- Li2SeO4·H2O (P21): r2SCAN meta-GGA rms atomic displacement of lithium per Cartesian direction at 298 K 0.130 angstrom, rms atomic displacement of hydrogen per Cartesian direction at 298 K 0.231 angstrom, rms atomic displacement of selenium per Cartesian direction at 298 K 0.101 angstrom, rms atomic displacement of oxygen per Cartesian direction at 298 K 0.140 angstrom
- RbVP2S7 (C2): r2SCAN+rVV10 rms atomic displacement of rubidium per Cartesian direction at 298 K 0.202 angstrom, rms atomic displacement of vanadium per Cartesian direction at 298 K 0.116 angstrom, rms atomic displacement of phosphorus per Cartesian direction at 298 K 0.110 angstrom, rms atomic displacement of sulfur per Cartesian direction at 298 K 0.135 angstrom
- Bi₂MgTiO₆ (R3, no. 146): r2SCAN meta-GGA rms atomic displacement of bismuth per Cartesian direction at 298 K 0.087 angstrom, rms atomic displacement of magnesium per Cartesian direction at 298 K 0.079 angstrom, rms atomic displacement of titanium per Cartesian direction at 298 K 0.074 angstrom, rms atomic displacement of oxygen per Cartesian direction at 298 K 0.089 angstrom
- MnZnTe<sub>2</sub> (#160): r2SCAN+rVV10 rms atomic displacement of zinc per Cartesian direction at 298 K 0.136 angstrom, rms atomic displacement of manganese per Cartesian direction at 298 K 0.141 angstrom, rms atomic displacement of tellurium per Cartesian direction at 298 K 0.125 angstrom
- Zn<sub>2</sub>CdMg<sub>2</sub>Se<sub>5</sub> (#44): r2SCAN+rVV10 rms atomic displacement of magnesium per Cartesian direction at 298 K 0.123 angstrom, rms atomic displacement of cadmium per Cartesian direction at 298 K 0.134 angstrom, rms atomic displacement of zinc per Cartesian direction at 298 K 0.124 angstrom, rms atomic displacement of selenium per Cartesian direction at 298 K 0.112 angstrom
- ReNCl4 (I4): r2SCAN+rVV10 rms atomic displacement of rhenium per Cartesian direction at 298 K 0.109 angstrom, rms atomic displacement of nitrogen per Cartesian direction at 298 K 0.137 angstrom, rms atomic displacement of chlorine per Cartesian direction at 298 K 0.149 angstrom
- InGaAsP (R3m): r2SCAN+rVV10 rms atomic displacement of indium per Cartesian direction at 298 K 0.111 angstrom, rms atomic displacement of gallium per Cartesian direction at 298 K 0.098 angstrom, rms atomic displacement of arsenic per Cartesian direction at 298 K 0.104 angstrom, rms atomic displacement of phosphorus per Cartesian direction at 298 K 0.092 angstrom
- CrLuO<sub>4</sub> (#98): r2SCAN+U rms atomic displacement of lutetium per Cartesian direction at 298 K 0.068 angstrom, rms atomic displacement of chromium per Cartesian direction at 298 K 0.065 angstrom, rms atomic displacement of oxygen per Cartesian direction at 298 K 0.093 angstrom
- BaAg2GeSe4 (I222): r2SCAN+rVV10 rms atomic displacement of silver per Cartesian direction at 298 K 0.177 angstrom, rms atomic displacement of barium per Cartesian direction at 298 K 0.120 angstrom, rms atomic displacement of germanium per Cartesian direction at 298 K 0.105 angstrom, rms atomic displacement of selenium per Cartesian direction at 298 K 0.118 angstrom
- MgZn4O5 (P3m1): r2SCAN meta-GGA rms atomic displacement of magnesium per Cartesian direction at 298 K 0.079 angstrom, rms atomic displacement of zinc per Cartesian direction at 298 K 0.085 angstrom, rms atomic displacement of oxygen per Cartesian direction at 298 K 0.082 angstrom
- ScNaP<sub>2</sub>S<sub>6</sub> (#43): r2SCAN meta-GGA rms atomic displacement of sodium per Cartesian direction at 298 K 0.181 angstrom, rms atomic displacement of scandium per Cartesian direction at 298 K 0.126 angstrom, rms atomic displacement of phosphorus per Cartesian direction at 298 K 0.120 angstrom, rms atomic displacement of sulfur per Cartesian direction at 298 K 0.141 angstrom
- InAlSe3 (Cmc21): r2SCAN+rVV10 rms atomic displacement of indium per Cartesian direction at 298 K 0.119 angstrom, rms atomic displacement of aluminum per Cartesian direction at 298 K 0.112 angstrom, rms atomic displacement of selenium per Cartesian direction at 298 K 0.110 angstrom
- ZnO (P63mc): r2SCAN meta-GGA rms atomic displacement of zinc per Cartesian direction at 298 K 0.088 angstrom, rms atomic displacement of oxygen per Cartesian direction at 298 K 0.085 angstrom
- CrSmO<sub>4</sub> (#98): r2SCAN+U rms atomic displacement of samarium per Cartesian direction at 298 K 0.070 angstrom, rms atomic displacement of chromium per Cartesian direction at 298 K 0.069 angstrom, rms atomic displacement of oxygen per Cartesian direction at 298 K 0.098 angstrom
- Bi2NiPtO6 (R3): r2SCAN+U rms atomic displacement of bismuth per Cartesian direction at 298 K 0.078 angstrom, rms atomic displacement of nickel per Cartesian direction at 298 K 0.072 angstrom, rms atomic displacement of platinum per Cartesian direction at 298 K 0.059 angstrom, rms atomic displacement of oxygen per Cartesian direction at 298 K 0.086 angstrom
- OsFeO<sub>4</sub> (#109): r2SCAN+U rms atomic displacement of iron per Cartesian direction at 298 K 0.065 angstrom, rms atomic displacement of osmium per Cartesian direction at 298 K 0.049 angstrom, rms atomic displacement of oxygen per Cartesian direction at 298 K 0.071 angstrom
- BiKO<sub>2</sub> (#15): r2SCAN meta-GGA rms atomic displacement of potassium per Cartesian direction at 298 K 0.126 angstrom, rms atomic displacement of bismuth per Cartesian direction at 298 K 0.109 angstrom, rms atomic displacement of oxygen per Cartesian direction at 298 K 0.123 angstrom
- ScYGe<sub>2</sub>O<sub>7</sub> (#5): r2SCAN meta-GGA rms atomic displacement of yttrium per Cartesian direction at 298 K 0.079 angstrom, rms atomic displacement of scandium per Cartesian direction at 298 K 0.070 angstrom, rms atomic displacement of germanium per Cartesian direction at 298 K 0.068 angstrom, rms atomic displacement of oxygen per Cartesian direction at 298 K 0.099 angstrom
- BaSi2 (P4332): r2SCAN meta-GGA rms atomic displacement of barium per Cartesian direction at 298 K 0.100 angstrom, rms atomic displacement of silicon per Cartesian direction at 298 K 0.089 angstrom
- Na3Eu(CO3)3 (Ama2): r2SCAN meta-GGA rms atomic displacement of sodium per Cartesian direction at 298 K 0.125 angstrom, rms atomic displacement of europium per Cartesian direction at 298 K 0.078 angstrom, rms atomic displacement of carbon per Cartesian direction at 298 K 0.097 angstrom, rms atomic displacement of oxygen per Cartesian direction at 298 K 0.121 angstrom
- Ti(PO4)F (C2/c): r2SCAN meta-GGA rms atomic displacement of titanium per Cartesian direction at 298 K 0.071 angstrom, rms atomic displacement of phosphorus per Cartesian direction at 298 K 0.069 angstrom, rms atomic displacement of oxygen per Cartesian direction at 298 K 0.093 angstrom, rms atomic displacement of fluorine per Cartesian direction at 298 K 0.098 angstrom
- CuAgF<sub>6</sub> (#149): r2SCAN meta-GGA rms atomic displacement of silver per Cartesian direction at 298 K 0.073 angstrom, rms atomic displacement of copper per Cartesian direction at 298 K 0.074 angstrom, rms atomic displacement of fluorine per Cartesian direction at 298 K 0.105 angstrom
- AlBeNa<sub>4</sub>Si<sub>4</sub>O<sub>12</sub>Cl (#82): r2SCAN meta-GGA rms atomic displacement of sodium per Cartesian direction at 298 K 0.122 angstrom, rms atomic displacement of beryllium per Cartesian direction at 298 K 0.082 angstrom, rms atomic displacement of aluminum per Cartesian direction at 298 K 0.075 angstrom, rms atomic displacement of silicon per Cartesian direction at 298 K 0.072 angstrom, rms atomic displacement of oxygen per Cartesian direction at 298 K 0.096 angstrom, rms atomic displacement of chlorine per Cartesian direction at 298 K 0.142 angstrom
- GaBeCuSe<sub>3</sub> (#8): r2SCAN meta-GGA rms atomic displacement of copper per Cartesian direction at 298 K 0.118 angstrom, rms atomic displacement of beryllium per Cartesian direction at 298 K 0.102 angstrom, rms atomic displacement of gallium per Cartesian direction at 298 K 0.093 angstrom, rms atomic displacement of selenium per Cartesian direction at 298 K 0.088 angstrom